First-principles data

Li3Cu4CrO8 in C2/m, no. 12 by r2SCAN+U → energy of formation -1.45 eV/atom